DFT results

formula & case & functional & remark & result \\
\hline
hydroxylated monoclinic HfO2(-111), with 2.3 terminal OH and 2.3 bridging OH per nm² & C atom (in C3H5O2; bonded to 2 O and C) of reacted EtCOOH (split into C3H5O2 (on Hf) and H (on O)), coverage 0.76 per nm² & HSE06 ΔSCF on r2SCAN+rVV10 geometries & not checked against measurements; other products may be lower; less sure, as electrons probably drifted into a level that the hole pulls down & core-level C 1s binding-energy shift (relative to C bonded to 2 O and C in gaseous EtCOOH) -1.12 eV \\
clean Mo(110) vs. amorphous SiO$_{2}$ with 4.1 OH/nm² & initial uptake of tricarbonyl(cycloheptatriene)molybdenum after the inhibitor acetylacetone (enol) (100 Pa; a full layer wherever it stays), precursor at 10 Pa & transition-state theory on r2SCAN+rVV10 (no better than guessing on published processes) & this method missed its lab check on sticking probabilities; first steps on ideal surfaces, not a film's selectivity; one patch of a glass that a learned potential made; the slab has a lower form; this approach missed its lab check on selectivity; uptake on Mo(110) may be too high; uptake on SiO2 may be too low & log10 of the ratio of the uptake rate on Mo(110) to that on SiO$_{2}$ at 150 °C -20.4 \\